Calculated properties

crystal; space group; theory; energy per atom referenced to the R3m-ordered phase with 40% unlike pairs [meV/atom]
monoclinic InBiSe2; Pm; PET-OMAD-S (machine-learned potential); 45.70